Calculated properties

Task: estimate the r2SCAN+rVV10 result for single Ni atom on suspended single-layer 1H-WSe₂ with one V_Se in the top face (at the saddle point for penetration through the sheet) (remark: the path crosses beside the opening).
Answer: deformation energy of the sheet 2.06 eV